DFT results

AlGaInP3 (Cm) by SevenNet-0 (machine-learned potential) → Voigt–Reuss–Hill shear modulus 31.30 GPa, Hill-averaged Young's modulus 82.21 GPa, ν (Hill average) 0.313, empirical Vickers hardness estimate 4.726 GPa, v_L (polycrystal) 5.545 km s⁻¹, S-wave velocity of the polycrystalline material 2.891 km s⁻¹
CoCuIn3 (P3m1) by MACE-MPA-0 (machine-learned potential) → Voigt–Reuss–Hill shear modulus 37.95 GPa, Hill-averaged Young's modulus 99.38 GPa, elastic stiffness constant C11 128.3 GPa, elastic stiffness constant C12 68.26 GPa, elastic stiffness constant C13 52.14 GPa, elastic stiffness constant C33 184.5 GPa
cadmium monoxide (CdO) (Fm-3m) by PBE → Voigt–Reuss–Hill shear modulus 43.75 GPa, Hill-averaged Young's modulus 117.8 GPa, elastic stiffness constant C11 179.4 GPa, elastic stiffness constant C12 101.1 GPa, elastic stiffness constant C44 47.10 GPa, ν (Hill average) 0.346
CoSiV (F-43m) by PBEsol → Voigt–Reuss–Hill shear modulus 112.3 GPa, Hill-averaged Young's modulus 285.9 GPa, elastic stiffness constant C11 348.1 GPa, elastic stiffness constant C12 139.8 GPa, elastic stiffness constant C44 118.2 GPa
zincblende GeSi by r2SCAN → Voigt–Reuss–Hill shear modulus 64.31 GPa, Hill-averaged Young's modulus 154.0 GPa, structural energy difference relative to the P3m1 form -14.50 meV/atom, ν (Hill average) 0.198, empirical Vickers hardness estimate 9.710 GPa
Cd4SSe2Te (Pm) by PET-OMat-S+D3(BJ) (machine-learned potential) → Voigt–Reuss–Hill shear modulus 13.56 GPa, Hill-averaged Young's modulus 37.23 GPa
CsNdNi4As4 (C2/m) by MACE-MPA-0 (machine-learned potential) → Voigt–Reuss–Hill shear modulus 20.17 GPa, Hill-averaged Young's modulus 54.03 GPa, ν (Hill average) 0.339, v_L (polycrystal) 3.486 km s⁻¹, S-wave velocity of the polycrystalline material 1.718 km s⁻¹, Debye temperature (elastic) 212.6 K
Bi2FeInO6 (R3) by PET-OMat-S (machine-learned potential) → Voigt–Reuss–Hill shear modulus 39.56 GPa, Hill-averaged Young's modulus 104.8 GPa, elastic stiffness constant C11 190.2 GPa, elastic stiffness constant C12 112.8 GPa, elastic stiffness constant C13 51.94 GPa, elastic stiffness constant C33 125.6 GPa